aqueous [Pd(SO4)(OH)(H2O)2]⁻, square planar, singlet, ligand bound by 1 sulfuryl O; ligand, in any protonation state: sulfate by ωB97M-V/SMD//B3LYP-D4 with no outer waters -> IAO net charge q(Pd) 0.97 e, q_IAO(SO4 ligand) -1.61 e, IAO charge on the hydroxide ligand -0.60 e, average intrinsic atomic orbital (IAO) charge per coordinated water molecule 0.12 e, maximum hydrogen IAO charge 0.445 e